| Crystal | System | Method | Remark | Result |
|---|---|---|---|---|
| a-SiO₂ (4.1 OH/nm²) | reaction GeH4 → GeH3* + H* (with the H going to the surface's O, opening one of the surface's Si-O bonds), 1.45 nm² supercell | ωB97M-V//r2SCAN+rVV10 | r2SCAN+rVV10 missed its lab check on barriers; one patch of a glass that a learned potential made; the reference surface relaxed to a lower form; the slab has a lower form | transition-state energy relative to the adsorbed state 2.66 eV; apparent activation energy relative to the separated reactants 2.30 eV |
| N_O in a-InGaZnO₄ (cooling rate 270 K/ps) | first coordination shell of the O site before defect formation: Ga 1.83 Å, Zn 2.02 Å, In 2.14 Å, In 2.21 Å | HSE06 | a learned potential made the glass; not checked against measurements, and a related check on crystals missed; the RPA puts such levels lower in energy; one site in one model | trap depth Ec − Et (+1/−1) 1.23 eV |
| isolated Cu adatom on Ru(0001) whose top layer contains W at a fraction of 1/4 | - | transition-state theory on RPBE with r2SCAN+rVV10's prefactor | not checked against measurements; the added element's arrangement is assumed | adatom hop rate per path along the easy diffusion direction at 25 °C 1.4e+10 s⁻¹; adatom hop rate per path along the easy diffusion direction at 100 °C 3.7e+10 s⁻¹ |